At the r²SCAN+D3(BJ)-ATM+SOC level, a neutral native Ge interstitial (Ge_i) in ordered La4Ge2.5Sn0.5 in I-4, no. 82 (28-atom cell, from the pure elements) (remark: doubtful: it includes the strain energy of another functional's geometry) shows a defect formation enthalpy ΔHf of 0.66 eV.

According to GGA-PBEsol, a neutral La vacancy in LaY2In in I-4m2 (36-atom cell, from the pure elements) has a defect formation enthalpy ΔHf of 1.60 eV.

According to GGA-PBEsol, a neutral Mn-on-vanadium antisite (Mn_V) in TaVMn2Ir2Al2 in P-4m2, no. 115 (32-atom cell, from the pure elements) has a defect formation enthalpy ΔHf of 0.74 eV.

At the HSE06 hybrid DFT level, a neutral Te vacancy in ScAsTe in P4/nmm (24-atom cell, from the pure elements) (remark: doubtful: it includes the strain energy of another functional's geometry) shows a defect formation enthalpy ΔHf of 1.38 eV.